{"compound": "TiN(111), with a full layer of NH in the places of the next N", "system": "tricarbonyl(2,3-dimethylbutadiene)ruthenium adsorbed, 0.93 nm² cell", "method": "RPBE//r2SCAN+rVV10", "remark": "not checked against measurements", "non-dissociative adsorption energy (negative if bound) [eV]": 0.35}